Computed values

* 2H delafossite CuAlO2, temperature: 300, grain: 20: r²SCAN+U largest principal value of the r2SCAN+U BTE lattice thermal conductivity tensor at 300 K 81.46 W/(m K), average κ_L at 300 K without isotope scattering (r2SCAN+U, phonon BTE) 64.97 W/(m K), relative weight of four-phonon processes in the scattering of heat-conducting phonons at 300 K (r2SCAN+U Boltzmann transport) 6.9 %, mean free path at which the normalized cumulative κ_ph reaches 0.5 at 300 K in r²SCAN+U BTE calculations 76.9 nm, r2SCAN+U phonon thermal conductivity in the a direction at 300 K from Boltzmann transport theory 55.01 W/(m K), r2SCAN+U phonon thermal conductivity in the b direction at 300 K from the Boltzmann transport equation 55.01 W/(m K); vs observed: CuAlO2 (delafossite, R-3m): thermal conductivity 3.5 W/(m K) (298 K, bulk material)
* Au1 Hg1 In1 (space group R-3m): DFT-r2SCAN V/N 23.7 Å^3/atom
* In1 K1 Te2 (space group P3m1): r²SCAN+rVV10 E_form -0.62 eV atom⁻¹
* Ag1 Cu1 Ga2 O4 (space group P-6m2): DFT-r2SCAN E_form -1.46 eV atom⁻¹